DFT results

- rhombohedral CuCo (space group #166): TASK density of states within about 0.2 eV of the Fermi energy 0.431 states/eV per atom, Fermi-surface average of vF 6.293 10⁵ m/s, spin polarisation of the electronic states near the Fermi level -42.44 %, maximum local spin moment 1.864 Bohr magnetons
- monoclinic SbVO4 (space group #14), (001)-oriented surface, film 7.7 angstroms in thickness: WC (remark: not the ground state) density of states within about 0.2 eV of the Fermi energy 0.325 states/eV per atom, spin polarisation of the electronic states near the Fermi level 87.85 %, maximum local spin moment 1.228 Bohr magnetons
- tetragonal RhTa (space group #123), (101)-oriented surface, film 13.7 angstroms in thickness: DFT (PBEsol) density of states within about 0.2 eV of the Fermi energy 0.662 states/eV per atom
- tetragonal PdVNb6 (space group #139), (100)-oriented surface, film 4.6 angstroms in thickness: r2SCAN meta-GGA (remark: doubtful) density of states within about 0.2 eV of the Fermi energy 1.260 states/eV per atom
- orthorhombic Ga5Zr3 (space group #63), (110)-oriented surface, film 11.0 angstroms in thickness: HISS density of states within about 0.2 eV of the Fermi energy 0.439 states/eV per atom
- NbTi2, (001)-oriented film, around 13 angstroms thick, outermost titanium swapped out for tantalum: r2SCAN meta-GGA density of states within about 0.2 eV of the Fermi energy 1.295 states/eV per atom
- tetragonal Sn6Fe4Mg (space group #121), (100)-oriented surface, film 9.8 angstroms in thickness: HISS density of states within about 0.2 eV of the Fermi energy 0.282 states/eV per atom, maximum local spin moment 3.062 Bohr magnetons
- monoclinic Al4RhIr (space group #12): DFT (PBEsol) density of states within about 0.2 eV of the Fermi energy 0.218 states/eV per atom, Hill-averaged shear modulus GH 109.5 GPa, Hill-averaged Young's modulus 273.3 GPa, Poisson's ratio νH in the Hill approximation 0.248, polycrystalline longitudinal sound velocity 6.386 km s⁻¹, polycrystalline transverse sound velocity 3.697 km s⁻¹
- monoclinic PdSr2Ge2 (space group #12), (010)-oriented surface, film 8.8 angstroms in thickness: r2SCAN+SOC density of states within about 0.2 eV of the Fermi energy 0.440 states/eV per atom
- monoclinic Ga2IrSc (space group #11), (001)-oriented surface, film 9.6 angstroms in thickness: DFT (PBEsol) density of states within about 0.2 eV of the Fermi energy 0.484 states/eV per atom
- monoclinic Al2PdLa2 (space group #12), (001)-oriented surface, film 9.2 angstroms in thickness: HSE06 hybrid DFT density of states within about 0.2 eV of the Fermi energy 0.785 states/eV per atom
- Ni2MgSi2, (100)-oriented film, thickness t ≈ 11 Å (ordered-cell indices), Sc substitution at the outermost Mg sites: HSE06 hybrid DFT density of states within about 0.2 eV of the Fermi energy 0.417 states/eV per atom
- TaMo4S10 (space group Cm), sheet, 1 layer: rVV10 density of states within about 0.2 eV of the Fermi energy 0.264 states/eV per atom
- trigonal MoTa2Ti6 (space group #147), (0001)-oriented surface, film 11.2 angstroms in thickness: DFT (PBEsol) (remark: doubtful: the cells may differ in a second way, such as a distortion that only some of them made, so their differences needn't come from the stated change) density of states within about 0.2 eV of the Fermi energy 1.610 states/eV per atom
- tetragonal ordered Mg0.75Zn0.25Au (space group #123), (110)-oriented surface, film 6.9 angstroms in thickness: DFT (PBEsol) density of states within about 0.2 eV of the Fermi energy 0.282 states/eV per atom
- MgAgBi (space group P4/nmm): EV93 density of states within about 0.2 eV of the Fermi energy 0.203 states/eV per atom